When the S_O defect in tungsten(VI) oxide (WO3) in P21/c, no. 14 (Wyckoff position 4e at (0.25, 0.18, 0.49)) is calculated with r²SCAN with HSE06 band edges (remark: further charges may be stable), the E(+4/0) - E_VBM is 2.14 eV and the E_CBM - E(+4/0) is 0.95 eV.
When the V_O defect in zirconium dioxide (ZrO2) in Pca21, no. 29 (crystallographic site 4a located at 0.13, 0.43, 0.36) is calculated with DD-RSH-CAM (remark: further charges may be stable), the spectral width of the emission at T = 300 K (h⁺ capture, initial q = +1) is 0.66 eV.
We ran hybrid DFT (HSE06) on the Hg2MgTe3 (110) surface in Cmc21, no. 36 (terminated by MgHgTe2 over Hg2Te2, from the bulk band edges) and found that its conduction band minimum below the vacuum level is 4.4 eV.
When the Si_Al–Zr_Al pair in wurtzite aluminum nitride is calculated with PBE0 (remark: the host may rearrange around Si_Al–Zr_Al(-1); the host may rearrange around Si_Al–Zr_Al(-2)), the E(−1/−2) - E_VBM is 5.72 eV.
We ran DFT (r2SCAN) on the Fe2USi2 (101) surface in I4/mmm, no. 139 (terminated by half a plane of U over Fe) and found that its outward relaxation of surface U atoms relative to the slab center is -0.27 Å.
We ran r²SCAN with HSE06 band edges on the V_Mg defect in MgBaO2 in P4/nmm, no. 129 and found that its full width at half maximum of the emission band at 300 K for electron capture at charge -1 is 0.58 eV.
We ran r²SCAN+rVV10 on DySBr in Pmmn, no. 59 (remark: 4f levels left out) and found that its exfoliation energy normalised by in-plane area is 13.3 meV/Å², its layer exfoliation energy (ΔE_exf) is 48 meV per atom, its ionisation energy of the monolayer is 7.12 eV, its monolayer EA is 3.80 eV and its out-of-plane distance between a layer's outermost nuclei is 6.20 Å.
We ran DFT (r2SCAN) on the CaSiTeO6 (0001) surface in P312, no. 149 (terminated by half a plane of Ca over 3 O) and found that its surface energy per unit area is 1.1 J/m².